formula	space group	case	theory	remark	axial hyperfine parameter b of ⁹¹Zr (defined by A∥ = a + 2b) [MHz]
m-ZrO2	-	pair made of La substituting for Zr and an O-site vacancy (La_Zr–V_O), charge +2, spin 1/2, on the O site with 3 Zr at a mean 2.09 Å, about C1 symmetry, nucleus: Zr with 7 O at 2.04 to 2.25 Å, 2.21 Å from the atom with the most spin	HSE06 hybrid DFT	the isotropic part lacks core polarization	0.56
ordered Hf0.5Zr0.5O2	Pc	pair made of C substituting for O and Ti substituting for Hf (C_O–Ti_Hf), polar orthorhombic phase, Hf and Zr in alternate (001) planes, charge +1, spin 1/2, on the O site with 2 Hf and 1 Zr at a mean 2.11 Å, about C1 symmetry, nucleus: Zr with 6 O at 2.03 to 2.28 Å and 1 C at 2.59 Å, 2.59 Å from the atom with the most spin	r2SCAN on HSE06 geometries	hardly checked against measurements for such a metal; this charge is never the stable one; the isotropic part lacks core polarization; in a test radical the isotropic part was over 25% off the all-electron value	-9.29